{"formula": "trigonal ordered Cs0.5Rb0.5CdP", "sg": "P-3m1", "case": "(11-20)-oriented surface, slab thickness = 4.4 Å", "xc": "hybrid DFT (HSE06)", "surface formation energy [J/m^2]": 0.29}
{"formula": "cubic HfPtCuIn", "sg": "F-43m", "case": "(110)-oriented surface, slab thickness = 6.8 Å", "xc": "hybrid DFT (HSE06)", "remark": "doubtful: it includes the strain energy of another functional's geometry", "surface formation energy [J/m^2]": 1.61}
{"formula": "rhombohedral Sc4IrCu2Al", "sg": "R-3m", "case": "(10-10)-oriented surface, slab thickness = 6.6 Å", "xc": "DFT (r2SCAN)", "surface formation energy [J/m^2]": 1.65}
{"formula": "tetragonal AgAl", "sg": "P4/mmm", "case": "(110)-oriented surface, slab thickness = 10.1 Å", "xc": "DFT (PBEsol)", "surface formation energy [J/m^2]": 1.12}
{"formula": "Sc4Rh2Ga", "sg": "R-3m", "case": "(0001) surface, 14.5 Å film", "xc": "hybrid DFT (HSE06)", "remark": "doubtful: it includes the strain energy of another functional's geometry", "surface formation energy [J/m^2]": 1.10}
{"formula": "monoclinic NiPS", "sg": "P21/c", "case": "(010)-oriented surface, slab thickness = 8.2 Å", "xc": "hybrid DFT (HSE06)", "remark": "doubtful: it includes the strain energy of another functional's geometry", "surface formation energy [J/m^2]": 0.33}
{"formula": "CaNi4Sn2", "sg": "I4/mcm", "case": "(101) surface, 5.4 Å film", "xc": "DFT-LDA", "remark": "doubtful: it includes the strain energy of another functional's geometry", "surface formation energy [J/m^2]": 1.46}
{"formula": "orthorhombic WMo2Ge6", "sg": "Immm", "case": "(010)-oriented surface, slab thickness = 4.1 Å", "xc": "HSEsol", "remark": "doubtful: it includes the strain energy of another functional's geometry", "surface formation energy [J/m^2]": 1.96}
{"formula": "NbRh", "sg": "P2/m", "case": "(001) surface, 18.0 Å film", "xc": "OFR2", "remark": "doubtful: it includes the strain energy of another functional's geometry", "surface formation energy [J/m^2]": 2.28}
{"formula": "tetragonal Cs2PtF4Cl2", "sg": "I4/mmm", "case": "(100)-oriented surface, slab thickness = 10.4 Å", "xc": "hybrid DFT (HSE06)", "surface formation energy [J/m^2]": 0.13}
{"formula": "monoclinic Cu2HgSiSSe3", "sg": "Cm", "case": "(010)-oriented surface, slab thickness = 8.0 Å", "xc": "PBEsol+U", "remark": "doubtful: it includes the strain energy of another functional's geometry", "surface formation energy [J/m^2]": 0.47}
{"formula": "rhombohedral W4C3", "sg": "R-3m", "case": "(11-20)-oriented surface, slab thickness = 4.5 Å", "xc": "DFT (r2SCAN)", "surface formation energy [J/m^2]": 2.58}